DFT results

ZrNbSb (space group #139) / DFT-r2SCAN / volume: 21.2 Å³/atom
Pd<sub>3</sub>AuBi<sub>6</sub>Sb<sub>2</sub> (space group #148), point defect Ag<sub>Au</sub>, sublattice concentration 1/4 / DFT-HSE06 / substitution energy: 0.58 eV
BeTlCl<sub>3</sub> (space group #12), (110) surface plane, slab thickness = 13.5 Å / DFT-HSE06 / calculated smallest direct gap: 5.493 eV
rhombohedral beta-CuCNS, point defect Cd<sub>Cu</sub>, Cd doping level: 6.25% / r2SCAN+D3(BJ) / net spin moment of the cell: 1 μB / largest spin moment on one atom: 0.160 μB
K<sub>3</sub>ScCl<sub>6</sub> (space group #148), point defect Pb<sub>Sc</sub>, sublattice concentration 1/4 / evGW0@r2SCAN / calculated widest gap near the Fermi level: 4.111 eV / calculated gap between filled and empty levels: 2.464 eV
LaRhGa (space group P63/mmc) / DFT-PBEsol / lowest optical phonon at the zone centre (negative if imaginary): 42.98 cm⁻¹
NiCu5Al4 (space group Cm), neutral Al vacancy (next to 2 Al, 8 Cu and 1 Ni), 30-atom cell, from the pure elements / DFT-HSE06 (remark: doubtful: it includes the strain energy of another functional's geometry) / defect formation energy: 2.07 eV
ordered Ba<sub>0.5</sub>Sr<sub>0.5</sub>Al<sub>2</sub>S<sub>4</sub> (space group #21) / DFT-PBEsol / calculated band gap: 3.71 eV